Simulation summary

| Crystal | Symmetry | Theory | Result |
|---|---|---|---|
| ZnNi2Y | #194 | r2SCAN meta-GGA | real permittivity ε′ at 633 nm -3.1; ε″(633 nm) 18 |
| Ba2RhPt4Sb3 | P-4m2 | r2SCAN meta-GGA | minimum platinum–antimony bond distance d_min 2.66 Å; minimum rhodium–platinum bond distance d_min 2.66 Å; minimum barium–rhodium bond distance d_min 3.50 Å |